Q: What does r2SCAN+rVV10 give for a Cl atom (in Cl2H2NV; bonded to V; one of 2 alike) of the adsorbed product of the step O-VCl3* + NH3 → O-VCl2(NH2)* + HCl (earlier: VCl4 binds at O-H and loses Cl as HCl) on α-cristobalite SiO2(101) with 4.9 single silanols per nm² (coverage 0.61 per nm²) (remark: the product may have lower forms)?
A: The Cl–V bond length is 2.16 Å and the vertical offset Δz from the highest non-H atom of the pre-adsorption surface is 2.5 Å.